First-principles data

1. methylated amorphous SiO2 (a model of SiOCH), with 2.8 Si-CH3 and 1.4 OH per nm², reaction [C4H12NSi]* + Ru(C6H6)(chd) → [C4H12NSi]Ru(C6H6)* + chd (Ru(C6H6)(chd) = (benzene)(1,3-cyclohexadiene)ruthenium) at a full inhibitor layer of bis(dimethylamino)dimethylsilane (bound by SiMe2(NMe2)2 + H* → SiC4H12N* + C2H7N; 0.7 per nm²), 1.45 nm² cell, gas at 10 Pa: transition-state theory on ωB97M-V//r2SCAN+rVV10 (remark: not checked against measurements; from a constrained structure, not a true saddle; one patch of a glass that a learned potential made; the products lie above the transition state; the slab may have a lower form; with estimated vibrations) log10 of the net rate per site in s⁻¹ at 150 °C, for this reaction in the absence of competing ones -22.7, log10 of the net rate per site in s⁻¹ at 250 °C, for this reaction in the absence of competing ones -18.8, log10 of the net rate per site in s⁻¹ at 350 °C, for this reaction in the absence of competing ones -16.2